Simulation summary

compound	symmetry	case	method	remark	result	experiment
Ba₂Zr₂O₅	P4/mmm, no. 123	-	DFT-r2SCAN	-	bulk modulus K 117 GPa	-
Tl₄MoO₅	I4̄, no. 82	-	DFT-r2SCAN	-	magnetization M 0.00 μ_B/atom	-
Zn₄GeTe₅	Imm2, no. 44	-	a fit to the RPA's screening (on r2SCAN's bands)	-	screening parameter μ 1.15 Å⁻¹	-
FeAs₃	P2₁/c, no. 14	-	DFT-r2SCAN	-	maximum magnetic moment on an individual atom 1.00 μ_B; volume magnetization μ_0M 0.00 T; lowest energy among non-FM spin configurations, referenced to FM -40 meV per magnetic atom	-
BaTmCuS3	Pnma	-	DFT-r2SCAN	-	formation energy per atom -1.95 eV per atom	-
Tl₂WO₆	P321, no. 150	-	r2SCAN+U	-	ΔE vs. competing phases 34 meV atom⁻¹	-
Na₅VWSe₈	C2, no. 5	-	r2SCAN+rVV10	-	bulk modulus K 18 GPa	-
Mg₃Al₄O₉	P1̄, no. 2	-	DFT-HSE06	-	calculated minimum direct band gap 6.66 eV; ΔE vs. competing phases 41 meV atom⁻¹	-
ZrO(OH)₂	P2₁/c, no. 14	-	PBE0	-	volume 9.0 Å^3/atom	-
TiNbSi₄	F222, no. 22	-	r2SCAN+rVV10	-	G-modulus 133 GPa; Young's modulus 316 GPa	-
Ta₂ReP	I4̄2m, no. 121	-	r2SCAN+rVV10	-	theoretical density 15.80 g cm⁻³; crystal binding energy relative to isolated atoms 7.59 eV per atom; density of states at the Fermi energy 0.522 per eV per atom	-
BC₁₈OF₁₅	P1̄, no. 2	-	the study of doping limits (r2SCAN+rVV10, against HSE06's band edges)	-	E_CBM − E_pin for n-type doping 2.67 eV; p-type pinning level E_pin − E_VBM 2.70 eV	-
LiCu₃SiTe₄	P4̄3m, no. 215	-	DFT-PBEsol	-	magnetization M 0.00 μ_B/atom	-
UReB₄	P2/m, no. 10	-	DFT-r2SCAN	-	maximum magnetic moment on an individual atom 1.57 μ_B; volume magnetization μ_0M 0.00 T; magnitude of the spin polarisation of the Fermi-level density of states 0.00 %; lowest energy among non-FM spin configurations, referenced to FM -25 meV per magnetic atom	-
AgHg₂AlO₄	P2/c, no. 13	-	DFT-PBEsol	-	formation energy per atom -1.06 eV per atom	-
Li₂Tl₃AgIn₆Se₁₂	Cm, no. 8	-	r2SCAN+rVV10	-	bulk modulus K 49 GPa	-
GeNb₅WSeS₆	Pm, no. 6	-	DFT-r2SCAN	-	formation energy per atom -0.99 eV per atom	-
NiZn₃	Pm3̄m, no. 221	(111) slab	RPBE	relaxed again to a volume 8% larger than its try's	E_ad of H using RPBE 0.06 eV	-
YNi₃Ga₉	R32, no. 155	-	r2SCAN+U	-	theoretical density 7.25 g cm⁻³; density of states at the Fermi energy 0.18 per eV per atom	-
YIrZn	Pnma, no. 62	(102) slab	DFT-r2SCAN	-	surface energy γ 1.38 J/m2	-
Bi2S3	Ia-3	-	r2SCAN+rVV10	-	magnetization M 0.00 μ_B/atom	-
HfTa₂VPbB₄	Immm, no. 71	-	DFT-r2SCAN	-	formation energy per atom -0.72 eV per atom	-
Pb₂BeSi₂O₇	P4̄2₁m, no. 113	(001) slab	the study of adsorption in HSE06+D4 (starting from r2SCAN's structures)	-	E_ads of H₂O (HSE06+D4) -0.63 eV	-
CrSb₂O₆	P3̄, no. 147	-	r2SCAN+U	-	formation energy per atom -1.76 eV per atom	-
LiZn₃GaO₅	Pna2₁, no. 33	-	DFT-HSE06	-	magnetization M 0.00 μ_B/atom	-
Ac₂O₃	P3̄m1, no. 164	-	DFT-HSE06	-	calculated minimum direct band gap 5.24 eV; calculated band-gap energy (incl. SOC) 4.81 eV; theoretical density 9.16 g cm⁻³	density = 9.19 g/cm³ (hexagonal La2O3 type, X-ray diffraction)
Ta8Cu7Hg2	I4/mmm	-	DFT-r2SCAN	-	volume 15.7 Å^3/atom	-
ordered In₀.₈Al₀.₂As	I4̄m2, no. 119	-	DFT-HSE06	-	calculated minimum direct band gap 0.74 eV; calculated band-gap energy (incl. SOC) 0.62 eV; theoretical density 5.24 g cm⁻³; ΔE vs. competing phases 11 meV atom⁻¹	-
SrLaAlGeO₆	R3, no. 146	(112̄6) slab	DFT-r2SCAN	-	surface energy γ 1.47 J/m2	-
Zr₄Au₂C₃	P3̄m1, no. 164	(0001) slab	DFT-r2SCAN	-	vacuum work function 3.62 eV	-
HfSn2O6	P42/mnm	(100) surface	DFT-r2SCAN	-	surface energy γ 1.48 J/m2	-
ordered Cd₀.₈Zn₀.₂S	R3m, no. 160	-	r2SCAN+rVV10	-	volume 23.9 Å^3/atom	-